Compound  Space group  Case  Method  Remark  Result
In<sub>4</sub>GaSb<sub>5</sub>  Cm, No. 8  (010) surface plane, 9.3 Å thin film  DFT-PBE  -  conduction band minimum below the vacuum level 3.9 eV
Ga<sub>3</sub>Te<sub>2</sub>Se  -  2D sheet  revPBE  doubtful: it includes the strain energy of another functional's geometry  E<sub>f</sub> -0.5 eV/atom
MoSSe  P63mc  -  PBE+D3(BJ)  -  electron effective mass m* 0.54 m0
InAlP<sub>2</sub>  R3m, No. 160  (11-20) surface plane, 8.0 Å thin film  DFT (LDA)  -  valence band maximum below the vacuum level 5.7 eV
zinc-blende GaBi  -  -  WC  -  DOS within ~0.2 eV of E<sub>F</sub> 0.104 states/eV per atom
AuInTe<sub>2</sub>  P3m1, No. 156  (11-20) surface plane, 6.8 Å thin film  DFT-PBEsol  -  computed E<sub>gap</sub> 0.6 eV
Al<sub>4</sub>TaNb<sub>3</sub>O<sub>16</sub>  Immm, No. 71  -  mBJ  -  electron effective mass m* 1.21 m0
Th<sub>2</sub>Ga  I4/mcm, No. 140  neutral Ga vacancy defect, Th-rich case, periodic cell with 24 atoms  DFT-r2SCAN  -  E<sub>form</sub> 0.7 eV